Compound; Method; First product's Hirshfeld charge on iridium [e]; O-H distance (new bond, second product) [Å]; Mayer bond order of the new O-H bond in the second product; Hirshfeld (stockholder) charge on the second product's O atom [e]
abstraction IrH(CO)4(g) + O(g) → Ir(CO)4(g) + OH(g); ωB97X-D3(BJ); -0.04; 0.98; 0.99; -0.17